* amorphous InGaZnO4, O atom (bonded to 2 In and 2 Zn; 3.89 Å from the defect) at interstitial H (charge +1; as a hydroxyl; nearest metals Zn at 2.2 Å, In at 2.5 Å, In at 2.6 Å, Ga at 2.6 Å and In at 2.7 Å): HSE06 on r²SCAN geometries (remark: such values missed their lab check; a learned potential made the glass) ¹⁷O quadrupole coupling C_Q (eQV_zz/h) -1.80 MHz